Computed values

At the PET-OMat-S (machine-learned potential) level, UAuSn(11-20) surface [P63/mmc] (5.0 Å thick film) shows a surface energy γ of 0.78 J/m2.
According to DFT (PBEsol), Cd2Zn3S3Se2(11-20) surface [R3m] (8.0 Å thick film) has a surface energy γ of 0.35 J/m2.
At the SevenNet-l3i5+D3(BJ) (machine-learned potential) level, the (11-20) surface of Sr2YSbO6 [R-3] (5.9 Å film) shows a surface energy γ of 1.31 J/m2.
According to r2SCAN meta-GGA, a neutral Co vacancy defect in Rb2CoNi2S4 [Fmmm] (supercell of 36 atoms) has a cell spin magnetic moment of 4.998 μB and a highest spin magnetic moment among all atomic sites of 1.432 μB.